{"formula": "MoCu2O5", "sg": "C2/m, monoclinic", "xc": "r2SCAN meta-GGA", "elastic constant C44 [GPa]": 16.8, "elastic constant C55 [GPa]": 48.5, "elastic constant C66 [GPa]": 24.5, "elastic constant C15 [GPa]": 26.5, "elastic constant C25 [GPa]": 25.1, "elastic constant C35 [GPa]": 56.5}
{"formula": "C10H12Cl2CuN4O2", "sg": "P-1", "xc": "r2SCAN+rVV10", "electron occupation of the 2p subshell per nitrogen atom": 3.3, "normalized first moment of the occupied N 2p projected density of states about the VBM [eV]": -4.66, "electron occupation of the 1s subshell per hydrogen atom": 0.7, "normalized first moment of the occupied H 1s projected density of states about the VBM [eV]": -5.95, "electron occupation of the 3p subshell per chlorine atom": 5.6, "normalized first moment of the occupied Cl 3p projected density of states about the VBM [eV]": -1.82}
{"formula": "NbTl5S4Cl2", "sg": "Amm2, orthorhombic", "xc": "HSE06 hybrid DFT", "theoretical minimum direct band gap [eV]": 2.58, "theoretical E_gap with SO coupling [eV]": 2.18, "theoretical direct band gap with SOC [eV]": 2.50}
{"formula": "MnCuSrTe3", "sg": "P21/m, monoclinic", "xc": "r2SCAN+rVV10", "orbital-resolved DOS at EF for Sr 4d (eV⁻¹ per Sr atom)": 0.22, "orbital-resolved DOS at EF for Cu 3d (eV⁻¹ per Cu atom)": 0.25, "orbital-resolved DOS at EF for Mn 3d (eV⁻¹ per Mn atom)": 0.43, "orbital-resolved DOS at EF for Te 5s (eV⁻¹ per Te atom)": 0.016, "orbital-resolved DOS at EF for Te 5p (eV⁻¹ per Te atom)": 0.79}
{"formula": "FeCoLi4O6", "sg": "P1, triclinic", "xc": "HSE06 hybrid DFT", "theoretical electronic band gap [eV]": 2.00}
{"formula": "Rh3MnLa2As4", "sg": "P-4m2, tetragonal", "xc": "r2SCAN meta-GGA", "Mn quadrupolar coupling constant CQ (absolute value) [MHz]": 2.19, "highest nuclear quadrupole resonance frequency of manganese [MHz]": 0.587}
{"formula": "GaMnCa2O5", "sg": "Pnma, orthorhombic", "xc": "HSE06 hybrid DFT", "theoretical electronic band gap [eV]": 0.64}
{"formula": "UCaNaBr6", "sg": "P-31c, trigonal", "xc": "r2SCAN+U", "electron occupation of the 6d subshell per uranium atom": 1.7, "electron occupation of the 5f subshell per uranium atom": 3.2, "normalized first moment of the occupied U 5f projected density of states about the VBM [eV]": -0.08, "electron occupation of the 4p subshell per bromine atom": 5.5, "normalized first moment of the occupied Br 4p projected density of states about the VBM [eV]": -3.33}
{"formula": "Sn4SbSeS2", "sg": "P2/m, monoclinic", "xc": "r2SCAN+rVV10", "ρ × λ (worst axis) [×10⁻¹⁶ Ω m²]": 25.4}
{"formula": "Ti2HfBa3O9", "sg": "P-3m1, trigonal", "xc": "r2SCAN meta-GGA", "Hf-site Vzz [×10²¹ V/m²]": -1.57, "Hf quadrupolar asymmetry parameter ηQ": 0.00, "Hf quadrupolar coupling constant CQ (absolute value) [MHz]": 128, "highest nuclear quadrupole resonance frequency of hafnium [MHz]": 27.4, "Ti-site Vzz [×10²¹ V/m²]": 0.086, "Ti quadrupolar asymmetry parameter ηQ": 0.00}
{"formula": "Tl3RbBr6", "sg": "P21/c, monoclinic", "xc": "HSE06 hybrid DFT", "theoretical minimum direct band gap [eV]": 2.37, "theoretical E_gap with SO coupling [eV]": 2.26, "theoretical direct band gap with SOC [eV]": 2.36}
{"formula": "Pd2Mg2La", "sg": "I4/mmm, tetragonal", "xc": "r2SCAN meta-GGA", "avg. Bader charge (La) [e]": 1.54, "avg. Bader charge (Mg) [e]": 1.44, "avg. Bader charge (Pd) [e]": -2.20}
{"formula": "OsBa2K3O6", "sg": "C2/m, monoclinic", "xc": "r2SCAN meta-GGA", "theoretical minimum direct band gap [eV]": 1.58, "theoretical E_gap with SO coupling [eV]": 1.38}
{"formula": "CrO2F4", "sg": "P-1, triclinic", "xc": "r2SCAN+rVV10", "max. atomic-sphere spin moment ms [μB]": 1.68}
{"formula": "MnRhGa2", "sg": "P4/mmm", "xc": "r2SCAN meta-GGA", "unscreened plasma energy of the conduction electrons [eV]": 5.45, "minimum unscreened plasma energy over polarizations [eV]": 4.83, "lowest plasmon energy ħω_pl [eV]": 18.20, "LSPR quality factor −ε′/ε″ (λ = 633 nm)": 0.01, "solar-weighted absorptance of an optically thick sample [%]": 44, "luminous transmittance of a 10 nm thick film [%]": 32}
{"formula": "InCdLiF6", "sg": "P42nm, tetragonal", "xc": "r2SCAN meta-GGA", "theoretical minimum direct band gap [eV]": 5.00}